* amorphous In-Ga oxide (In:Ga = 1:1), O atom (bonded to 1 In and 2 Ga at 1.81 to 2.13 Å), defect-free, quenched sample 8: DFT (r2SCAN) (remark: such values missed their lab check; a learned potential made the glass) ¹⁷O quadrupole coupling constant (C_Q) 5.95 MHz, η (EFG) 0.19
* m-HfO₂, Cuᵢ–In_Hf center, charge -1, spin 1/2, about C1 symmetry, nucleus: Hf with 7 O at 2.07 to 2.28 Å and 1 Cu at 2.69 Å, 2.69 Å from the atom with the most spin: r2SCAN on HSE06 geometries (remark: this charge is never the stable one) local spin population from Voronoi analysis 0.089 electrons
* BN, knocked-on boron atom, hexagonal BN structure, bonded to 3 N, 192-atom cell at 0 K, at r2SCAN+rVV10's lattice, kicked about 3° off [0001], 88° from pointing at a bonded neighbour, on a line that passes 0.2 Å from the N atom 3.2 Å ahead, one trajectory after a recoil of 39.1 eV: r2SCAN molecular dynamics time to peak potential energy 10.9 fs, displacement of the primary knock-on atom from its lattice site at maximum potential energy 2.37 Å, B–B distance of closest approach in the simulation cell 1.65 Å, minimum B–N pair separation r_min attained in the simulation box 0.92 Å, N–N distance of closest approach in the simulation cell 1.23 Å
* Si₃N₄/GaN system (polar GaN orientations), N atom (bonded to 1 H at 1.02 Å and 2 Si at 1.69 to 1.72 Å; 2.8 Å from the defect's centre; 2.8 Å into the amorphous Si3N4 from the interface at the Ga face (0001) of GaN) at an N dangling bond (backed by two Si and one Ga) (charge -1; 1.1 Å into the amorphous Si3N4 from the interface at the Ga face (0001) of GaN) in a stack: PBEsol ΔSCF on HSE06 geometries (remark: atoms' shifts narrowly missed their lab check; one small model of the interface) XPS binding-energy shift of N 1s from the same atom's defect-free value -0.76 eV, N 1s core-level shift in the initial-state approximation, with respect to the same atom in the absence of the defect -0.76 eV, final-state (screening) contribution to the N 1s binding energy shift relative to the same atom in the defect-free structure 0.00 eV
* a shorted capacitor of tetragonal (P4mm) BaTiO3 (001) on SrO-ended SrRuO3(001) and under SrO-ended SrMoO3(001), 17 cation planes thick, ending in TiO2, cubic perovskite SrRuO3 and cubic perovskite SrMoO3 strained to fit the film, abrupt single-domain model: r2SCAN+rVV10 (remark: not checked against measurements) lower principal strain of the bottom electrode to fit the film (positive if tensile) 1.2 %, higher principal strain of the bottom electrode to fit the film (positive if tensile) 1.2 %, lower principal strain of the top electrode to fit the film (positive if tensile) -0.4 %, higher principal strain of the top electrode to fit the film (positive if tensile) -0.4 %
* gaseous Si2Br6, name: hexabromodisilane: binary-encounter-Bethe (BEB) theory on G0W0 levels//ωB97X-D3(BJ) (remark: not checked against measurements) total ionisation cross section σ_ion for 100 eV electrons 28.6 Å², total ionisation cross section σ_ion for 200 eV electrons 21.2 Å², total ionisation cross section σ_ion for 500 eV electrons 11.7 Å², total ionisation cross section σ_ion for 1000 eV electrons 6.95 Å²
* amorphous GeS2, reaction S-S + H2O → S-OH + H-S of one molecule with one S-S bond, lowest found in a search over such bonds: r2SCAN+rVV10 (remark: this method missed its lab check on reaction energies; a learned potential made the glass) ΔE_rxn (vs. free molecule + empty glass, negative = favourable) 0.56 eV
* hydroxylated α-cristobalite SiO₂(101) (single silanols, 4.9 OH/nm²), band of the Si-O stretch of OH bonded to Hf and Si (one mode per cell) at the reacting site before the step O-HfCl3* + MeOH → O-HfCl2(OMe)* + HCl (earlier: HfCl4 binds at O-H and loses Cl as HCl), A_cell = 1.6 nm²: DFT (PBEsol) d_avg of the bonds involved in the stretching mode 1.685 Å